{"formula": "InAlP2 (P-4m2) with 6.25% of the P sites occupied by O (1.4×10²¹ cm⁻³)", "case": "ordered alloy, periodic array of neutral dopants, at the undoped r2SCAN lattice, no spin-orbit coupling", "xc": "TASK on r²SCAN geometries", "remark": "not checked against measurements", "spin magnetic moment per dopant atom [μ_B]": 1, "local spin moment m_O [μ_B]": 0.06, "magnetic moment on the atoms neighboring O [μ_B]": 0.19}
{"formula": "In-doped wurtzite CdS (P6₃mc) with 6.25% of the Cd sites replaced by In (1.2×10²¹ cm⁻³)", "case": "periodic array of neutral dopants, at the undoped r2SCAN+rVV10 lattice, no spin-orbit coupling", "xc": "TASK on r²SCAN geometries", "remark": "not checked against measurements; its carriers are neither clearly free nor bound", "spin magnetic moment per dopant atom [μ_B]": 0.50, "local spin moment m_In [μ_B]": 0.11, "magnetic moment on the atoms neighboring In [μ_B]": 0.15}
{"formula": "bulk SiGe (F-43m) in which 3.12% of the germanium sites are occupied by cadmium (impurity density 7.3×10²⁰ cm⁻³)", "case": "ordered alloy, periodic array of neutral dopants, at the undoped r2SCAN lattice, no spin-orbit coupling", "xc": "LAK on r²SCAN geometries", "remark": "not checked against measurements; its carriers are neither clearly free nor bound", "spin magnetic moment per dopant atom [μ_B]": 1.17, "local spin moment m_Cd [μ_B]": 0.11, "magnetic moment on the atoms neighboring Cd [μ_B]": 0.22}
{"formula": "cubic BN (F-43m) doped with Zn on 1.56% of the B sites (1.3×10²¹ cm⁻³)", "case": "regularly spaced neutral dopants, constrained to the pristine r2SCAN cell, no SO coupling", "xc": "TASK on r²SCAN geometries", "remark": "not checked against measurements; its carriers are neither clearly free nor bound", "spin magnetic moment per dopant atom [μ_B]": 0.98, "local spin moment m_Zn [μ_B]": 0.12, "magnetic moment on the atoms neighboring Zn [μ_B]": 0.38}
{"formula": "bulk ZnTe (F-43m) in which 3.12% of the zinc sites are occupied by indium (impurity density 5.6×10²⁰ cm⁻³)", "case": "periodic array of neutral dopants, at the undoped r2SCAN+rVV10 lattice, no spin-orbit coupling", "xc": "TASK on r²SCAN geometries", "remark": "not checked against measurements", "spin magnetic moment per dopant atom [μ_B]": 1, "local spin moment m_In [μ_B]": 0.18, "magnetic moment on the atoms neighboring In [μ_B]": 0.42}
{"formula": "β-Ga2O3 (C2/m) containing Ta_Ga defects at 9.5×10²⁰ cm⁻³ (2.5% of all Ga sites)", "case": "periodic array of neutral dopants, site beside 6 O, at the undoped r2SCAN lattice, site symmetry m, no spin-orbit coupling", "xc": "DFT (r2SCAN)", "remark": "not checked against measurements", "spin magnetic moment per dopant atom [μ_B]": 0.99, "local spin moment m_Ta [μ_B]": 0.71, "magnetic moment on the atoms neighboring Ta [μ_B]": 0.00}
{"formula": "β-Ga2O3 (C2/m) containing Nb_Ga defects at 6.3×10²⁰ cm⁻³ (1.67% of all Ga sites)", "case": "periodic array of neutral dopants, site beside 6 O, at the undoped r2SCAN lattice, site symmetry m, no spin-orbit coupling", "xc": "TASK on r²SCAN geometries", "remark": "not checked against measurements; dopant states pin the Fermi level, so the carrier count is an estimate", "spin magnetic moment per dopant atom [μ_B]": 1.47, "local spin moment m_Nb [μ_B]": 1.18, "magnetic moment on the atoms neighboring Nb [μ_B]": -0.08}
{"formula": "In2O3 (Ia-3) with Mo on 3.12% of the In sites (9.5×10²⁰ cm⁻³)", "case": "periodic array of neutral dopants, site beside 6 O, at the undoped r2SCAN lattice, site symmetry -3, no spin-orbit coupling", "xc": "HSE06 on r²SCAN geometries", "remark": "not checked against measurements; another form is close in energy, and other methods may prefer it", "spin magnetic moment per dopant atom [μ_B]": 3, "local spin moment m_Mo [μ_B]": 2.53, "magnetic moment on the atoms neighboring Mo [μ_B]": 0.01}
{"formula": "bulk SiGe (F-43m) in which 1.56% of the silicon sites are occupied by manganese (impurity density 3.7×10²⁰ cm⁻³)", "case": "ordered alloy, periodic array of neutral dopants, at the undoped r2SCAN lattice, no spin-orbit coupling", "xc": "DFT (r2SCAN)", "remark": "not checked against measurements; its carriers are neither clearly free nor bound", "spin magnetic moment per dopant atom [μ_B]": 3.02, "local spin moment m_Mn [μ_B]": 3.71, "magnetic moment on the atoms neighboring Mn [μ_B]": -0.41}
{"formula": "bulk InAs (F-43m) in which 3.12% of the indium sites are occupied by hafnium (impurity density 5.6×10²⁰ cm⁻³)", "case": "periodic array of neutral dopants, at the undoped r2SCAN+rVV10 lattice, no spin-orbit coupling", "xc": "LAK on r²SCAN geometries", "remark": "not checked against measurements; dopant states pin the Fermi level, so the carrier count is an estimate", "spin magnetic moment per dopant atom [μ_B]": 0.58, "local spin moment m_Hf [μ_B]": 0.26, "magnetic moment on the atoms neighboring Hf [μ_B]": -0.03}
{"formula": "indium-doped cubic ZnS (space group F-43m), 3.12% Zn-site substitution, 8.0×10²⁰ cm⁻³", "case": "periodic array of neutral dopants, at the undoped r2SCAN lattice, no spin-orbit coupling", "xc": "DFT (r2SCAN)", "remark": "not checked against measurements; its carriers are neither clearly free nor bound", "spin magnetic moment per dopant atom [μ_B]": 0.94, "local spin moment m_In [μ_B]": 0.31, "magnetic moment on the atoms neighboring In [μ_B]": 0.37}